First-principles data

Calculations on LuLaRu6Sn4 (P6/mmm) (under an applied pressure of 3 GPa) with DFT (PBEsol) yield a spin polarization near EF of -6.37 % and a maximum local spin moment of 0.201 μB.
With DFT (PBEsol), we obtain for CePd2Ga2 (P4/nmm) (+1.5% biaxial strain in the (110) plane, other dimensions held) a spin polarization near EF of 51.27 %, a maximum local spin moment of 0.629 μB, an E(ε) − E(0) of 5.770 meV per atom and an average in-plane stress (tensile positive) of 3.384 GPa.
With rVV10, we obtain for Sr2HfRuO6 (P4/mmm) (remark: doubtful) a spin polarization near EF of -67.59 %.
Calculations on HfVO4 (P2_1/c) (ε_[010] = -1.6%, uniaxial) with DFT (PBEsol) (remark: doubtful: the average over energy may be far from the value at the Fermi level itself, and can even change the other way) yield a spin polarization near EF of 95.61 %.
Calculations on cobalt monoaluminide (Pm-3m) (at the lattice parameters of IrAl) with DFT (r2SCAN) (remark: doubtful) yield a spin polarization near EF of 21.21 %.
With SCAN, we obtain for Sr2RuSnO6 (P4/mmm) (at 4 GPa) (remark: not the ground state; doubtful) a spin polarization near EF of -96.39 % and a maximum local spin moment of 1.393 μB.
Calculations on Ca2CoO2Cl2 (I4/mmm) with DFT (PBEsol) yield a spin polarization near EF of -78.40 % and a maximum local spin moment of 1.892 μB.
Calculations on Cu2CdSnO4 (P-3m1) (+1% equibiaxial strain in (10-10), other strain components zero) with DFT (PBEsol) yield a spin polarization near EF of -36.65 %, a maximum local spin moment of 0.180 μB, an E(ε) − E(0) of 2.276 meV per atom and an average in-plane stress (tensile positive) of 2.763 GPa.
With DFT (PBEsol), we obtain for Co4B3 (C2/c) (under an applied pressure of 7.5 GPa) a spin polarization near EF of -15.86 % and a maximum local spin moment of 0.199 μB.
With DFT (PBE), we obtain for IrCoNiAl (F-43m) (remark: doubtful) a spin polarization near EF of -58.35 %.
With DFT (r2SCAN), we obtain for HfNb2VO8 (Cmmm) (+1.6% uniaxial strain along [001], other dimensions held) a spin polarization near EF of 89.10 % and a maximum local spin moment of 1.913 μB.
With DFT (PBEsol), we obtain for EuSnN2 (P3m1) (+1.6% biaxial strain parallel to (0001)) (remark: doubtful) a spin polarization near EF of 88.02 %.
With DFT (PBEsol), we obtain for AuFeSe2 (Amm2) a spin polarization near EF of -41.83 % and a maximum local spin moment of 2.928 μB.
With DFT (r2SCAN), we obtain for Pd2Ni5 (R-3m) (magnetic ordering: ferromagnetic) a spin polarization near EF of -72.02 % and a maximum local spin moment of 0.830 μB.
With DFT (PBEsol), we obtain for SrCaMn2Bi4 (P4mm) (ε_[100] = -2.4%, uniaxial) (remark: not the ground state) a spin polarization near EF of -23.08 %, a maximum local spin moment of 3.789 μB, an E(ε) − E(0) of 2.747 meV per atom and a tension-positive uniaxial stress of -1.384 GPa.
Calculations on VNbO4 (I-4m2) with DFT (PBEsol) (remark: doubtful: differences from other cells or methods may come from unequal k-meshes, smearings or other settings) yield a spin polarization near EF of 89.72 %.
Calculations on spinel zinc iron oxide (Fd-3m) (magnetic ordering: ferromagnetic) with DFT (PBEsol) yield a spin polarization near EF of -5.86 %.
Calculations on FeCo2CSn (P4/mmm) (+1.5% biaxial strain in the (001) plane, other dimensions held) with DFT (PBE) (remark: doubtful) yield a spin polarization near EF of -13.44 %.
Calculations on MnPd2Ni (Pmm2) (+3.6% [100]/[010] shear strain) with DFT (PBEsol) (remark: doubtful) yield a spin polarization near EF of -10.34 %.
With LAK, we obtain for Co2CuIn (P3m1) (remark: doubtful) a spin polarization near EF of -69.55 %.
Calculations on CeAuSn (P6_3mc) (ε_[0001] = +2%, uniaxial) with DFT (PBEsol) yield a spin polarization near EF of 93.47 %, a maximum local spin moment of 0.865 μB, an E(ε) − E(0) of 1.843 meV per atom and a tension-positive uniaxial stress of 1.092 GPa.
With DFT (PBEsol), we obtain for Sr2TiRuO6 (P4/mmm) (remark: doubtful) a spin polarization near EF of 18.53 % and a maximum local spin moment of 0.343 μB.
With vdW-DF, we obtain for an ultrathin sheet of vanadium(IV) sulfide (at the lattice parameters of VSe2) a spin polarization near EF of 98.14 % and a maximum local spin moment of 1.202 μB.
With DFT (PBEsol), we obtain for MoAg6 (Fm-3m) (on the lattice of MoHg6) a spin polarization near EF of 1.85 %.